Simulation summary

Pt-Pd-Au compound PtPd2Au in No. 12 by PBEsol (remark: doubtful: it relaxed to a cell whose proportions differ from the given one's by over 8%) => single-crystal elastic constant C13 161.4 GPa, single-crystal elastic constant C33 315.7 GPa, single-crystal elastic constant C44 44.51 GPa, Poisson's ratio (Voigt–Reuss–Hill average) 0.383, longitudinal wave velocity of the polycrystalline aggregate 4.200 km s⁻¹, transverse wave speed cT in a polycrystalline solid 1.832 km s⁻¹
TlGeVCl6 in No. 149 by PBEsol => single-crystal elastic constant C13 14.26 GPa, single-crystal elastic constant C33 18.97 GPa, single-crystal elastic constant C44 8.88 GPa, maximum local spin moment 1.857 μ_B, Poisson's ratio (Voigt–Reuss–Hill average) 0.335
Y6MnAs2 (yttrium manganese arsenide) in No. 189 by PBEsol => single-crystal elastic constant C13 38.51 GPa, single-crystal elastic constant C33 88.32 GPa, single-crystal elastic constant C44 50.03 GPa, maximum local spin moment 2.050 μ_B, Poisson's ratio (Voigt–Reuss–Hill average) 0.289, longitudinal wave velocity of the polycrystalline aggregate 4.251 km s⁻¹
Rb5Cl4I in I4/mmm by PBEsol => single-crystal elastic constant C13 4.50 GPa, single-crystal elastic constant C33 35.14 GPa, single-crystal elastic constant C44 4.31 GPa, Poisson's ratio (Voigt–Reuss–Hill average) 0.283, longitudinal wave velocity of the polycrystalline aggregate 2.833 km s⁻¹, transverse wave speed cT in a polycrystalline solid 1.557 km s⁻¹
Ni-Cu-Al compound Ni2CuAl in No. 166 by PBEsol => single-crystal elastic constant C13 98.09 GPa, single-crystal elastic constant C33 347.1 GPa, single-crystal elastic constant C44 67.58 GPa, maximum local spin moment 0.290 μ_B, Poisson's ratio (Voigt–Reuss–Hill average) 0.316
LaYBi2 in R-3m by LDA => single-crystal elastic constant C13 47.60 GPa, single-crystal elastic constant C33 87.17 GPa, single-crystal elastic constant C44 51.22 GPa, Poisson's ratio (Voigt–Reuss–Hill average) 0.269, longitudinal wave velocity of the polycrystalline aggregate 3.534 km s⁻¹, transverse wave speed cT in a polycrystalline solid 1.986 km s⁻¹
RhPCl2 in No. 156 by rVV10 => single-crystal elastic constant C13 17.24 GPa, single-crystal elastic constant C33 54.46 GPa, single-crystal elastic constant C44 8.89 GPa, Poisson's ratio (Voigt–Reuss–Hill average) 0.304
ordered Cd0.2Zn0.8Se0.2Te0.8 in No. 160 by PBEsol => single-crystal elastic constant C13 30.76 GPa, single-crystal elastic constant C33 93.29 GPa, single-crystal elastic constant C44 18.57 GPa, Poisson's ratio (Voigt–Reuss–Hill average) 0.311, longitudinal wave velocity of the polycrystalline aggregate 3.698 km s⁻¹, transverse wave speed cT in a polycrystalline solid 1.938 km s⁻¹
W-Ir-Rh compound W2IrRh in No. 139 by PBEsol => single-crystal elastic constant C13 225.5 GPa, single-crystal elastic constant C33 588.7 GPa, single-crystal elastic constant C44 230.9 GPa, Poisson's ratio (Voigt–Reuss–Hill average) 0.266, longitudinal wave velocity of the polycrystalline aggregate 5.632 km s⁻¹, transverse wave speed cT in a polycrystalline solid 3.180 km s⁻¹
BaBePH in No. 156 by rVV10+SOC => single-crystal elastic constant C13 34.11 GPa, single-crystal elastic constant C33 107.0 GPa, single-crystal elastic constant C44 50.94 GPa, Poisson's ratio (Voigt–Reuss–Hill average) 0.213, longitudinal wave velocity of the polycrystalline aggregate 5.225 km s⁻¹, transverse wave speed cT in a polycrystalline solid 3.155 km s⁻¹
PtAuCuIn in I-4m2 by PBEsol => single-crystal elastic constant C13 147.0 GPa, single-crystal elastic constant C33 215.0 GPa, single-crystal elastic constant C44 45.09 GPa, Poisson's ratio (Voigt–Reuss–Hill average) 0.395, longitudinal wave velocity of the polycrystalline aggregate 3.851 km s⁻¹, transverse wave speed cT in a polycrystalline solid 1.606 km s⁻¹
TiP2S6 in No. 146 by rVV10 => single-crystal elastic constant C13 3.17 GPa, single-crystal elastic constant C33 33.39 GPa, single-crystal elastic constant C44 7.06 GPa, Poisson's ratio (Voigt–Reuss–Hill average) 0.238
CdHg3Zn2S6 (cadmium mercury zinc sulfide) in No. 156 by PBEsol => single-crystal elastic constant C13 47.76 GPa, single-crystal elastic constant C33 114.9 GPa, single-crystal elastic constant C44 17.71 GPa, Poisson's ratio (Voigt–Reuss–Hill average) 0.360
NiPo in P63/mmc by PBEsol => single-crystal elastic constant C13 79.01 GPa, single-crystal elastic constant C33 149.7 GPa, single-crystal elastic constant C44 40.42 GPa, Poisson's ratio (Voigt–Reuss–Hill average) 0.341, longitudinal wave velocity of the polycrystalline aggregate 3.699 km s⁻¹, transverse wave speed cT in a polycrystalline solid 1.816 km s⁻¹
TaMn3Ni12 in P4/mmm by PBEsol => single-crystal elastic constant C13 165.5 GPa, single-crystal elastic constant C33 300.5 GPa, single-crystal elastic constant C44 145.3 GPa, maximum local spin moment 3.242 μ_B, Poisson's ratio (Voigt–Reuss–Hill average) 0.283
SrCaAg in I4mm by optPBE-vdW => single-crystal elastic constant C13 15.64 GPa, single-crystal elastic constant C33 37.24 GPa, single-crystal elastic constant C44 14.78 GPa, Poisson's ratio (Voigt–Reuss–Hill average) 0.290, longitudinal wave velocity of the polycrystalline aggregate 3.199 km s⁻¹, transverse wave speed cT in a polycrystalline solid 1.740 km s⁻¹